Simulation summary

HSE predicts that the B_Hf defect in monoclinic hafnium dioxide (charge +1, spin 1, about C1 symmetry, nucleus: O with 3 Hf at 2.21 to 2.28 Å and 2 O at 2.51 to 2.53 Å, with the most spin) (remark: a lower, rearranged state exists) has a p-projected spin magnetization within the atom's PAW sphere of 0.676 electrons.

HSE predicts that the O_i defect in alpha-quartz silicon(IV) oxide (P3_221) (charge -1, spin 1/2, about C1 symmetry, nucleus: O with 2 Si at 1.59 to 1.62 Å, 4.45 Å from the atom with the most spin) has a p-projected spin magnetization within the atom's PAW sphere of 0.009 electrons.

HSE gives a Ge_Al-H_i pair in alpha-aluminium oxide (R-3c) (charge -1, spin 1/2, about C3 symmetry, nucleus: O with 4 Al at 1.88 to 1.99 Å and 1 H at 2.05 Å, 3.1 Å from the atom with the most spin, mean of 3 alike) a p-projected spin magnetization within the atom's PAW sphere of 0.007 electrons.